According to r2SCAN, an O atom (bonded to 1 Ga and 2 Zn; 3.44 Å from the defect) at an O vacancy holding two H (charge +2; as one H on metal and a hydroxyl; the missing O was bonded to 2 In and 1 Ga; nearest metals Ga at 1.9 Å, In at 2.0 Å, In at 2.3 Å, Ga at 3.3 Å and Zn at 3.6 Å) in amorphous InGaZnO4 (cooled at 3 K/ps) (remark: not checked against measurements; a learned potential made the glass; without the cell's charged background, about 0.2 eV higher per unit of positive charge; with the core hole its sign may differ) has an initial-state O 1s binding-energy shift (relative to its element's mean in the defect-free film) of -0.31 eV and an initial-state O 1s binding-energy shift (relative to the same atom without the defect) of -0.05 eV.
At the ωB97M-V//ωB97X-D3(BJ) level, gaseous NbS⁺ (cation of: niobium monosulfide) shows a ground-state spin multiplicity of 3.